First-principles data

Within HSE06, disilicon dinitride oxide (Si₂ON₂) (space group Pbcn, no. 60) (temperature: 300) is found to have a largest eigenvalue of the κl tensor at room temperature (HSE06 + BTE) of 78.61 W m⁻¹ K⁻¹, a mean phonon thermal conductivity κph at room temperature for isotopically pure material (Boltzmann transport, HSE06) of 69.29 W m⁻¹ K⁻¹, a relative contribution of four-phonon processes to the scattering of heat-carrying modes at room temperature, from the Boltzmann transport equation with HSE06 of 7.7 %, a phonon mean free path at 50% cumulative lattice thermal conductivity at room temperature (BTE, HSE06) of 206.9 nm, a HSE06 lattice thermal conductivity in the a direction at room temperature from the phonon BTE of 52.84 W m⁻¹ K⁻¹ and a lattice thermal conductivity κb at room temperature from HSE06 BTE calculations of 73.00 W m⁻¹ K⁻¹.

Na₂TaNbO₄ (space group Pmma, no. 51) was studied in r2SCAN, where its maximum directional lattice thermal conductivity at room temperature from the Boltzmann transport equation with r2SCAN equals 41.93 W m⁻¹ K⁻¹.